DFT results

| crystal | symmetry | system | functional | remark | result | lab value |
|---|---|---|---|---|---|---|
| elementary step CH2NH2* + * → CHNH2* + H* on Ni(111) | - | - | RPBE//rev-vdW-DF2 | - | activation barrier from the adsorbed reactant 0.74 eV | - |
| free-standing ZrO2 slab (parent phase: antipolar orthorhombic Pbca, orientation: (001), cation layers: 6) | - | indexed on a 10.1 × 5.3 × 5.1 Å cell, at -1.5% biaxial strain, bare | r²SCAN+rVV10 | not checked against measurements | in-plane stress along the cell's 5.18 Å edge (of the equally strained bulk crystal, positive if tensile) -8.06 GPa; in-plane stress perpendicular to the cell's 5.18 Å edge (of the equally strained bulk crystal, positive if tensile) -6.74 GPa; in-plane shear stress magnitude along the cell's 5.18 Å edge (of the equally strained bulk crystal) 0.01 GPa; surface stress along the cell's 5.18 Å edge (positive if tensile) 2.10 N/m; surface stress perpendicular to the cell's 5.18 Å edge (positive if tensile) 2.15 N/m; magnitude of the shear surface stress along the cell's 5.18 Å edge 0.00 N/m | - |
| MoCl5 | P-1 | - | optB88-vdW//rev-vdW-DF2 | not checked against measurements; has imaginary modes; open d shells are described poorly without a U | formation energy -1.07 eV per atom | MoCl5 (C2/m): formation enthalpy = -527 kJ/mol, or -0.91 eV/atom (298 K) |
| gas-phase dissociative electron attachment e⁻ + ZrCl3(NMe2) → ZrCl2(NMe2) + Cl⁻ | - | - | PBE0-D3(BJ)//ωB97X-D3(BJ) | not checked against measurements | thermochemical threshold energy at 0 K 1.44 eV | - |